First-principles data

When the dissociation of adsorbed O2 into 2 adsorbed O atoms on Ir(111) at an EtCp coverage of 1.2 nm⁻² (1.61 nm² cell) is calculated with optB88-vdW//rev-vdW-DF2 (remark: not checked against measurements), the energy change of the surface reaction, each species adsorbed on its own is -2.17 eV.
When the reaction SiCl3CH2CHCH2(a) → SiCl2CH2CHCH2(a) + Cl(a) on RhSi(011) in the MnP structure with Si termination (axes b < a < c) is calculated with rev-vdW-DF2 (remark: not checked against measurements), the energy change of the surface reaction, each species adsorbed on its own is -1.33 eV.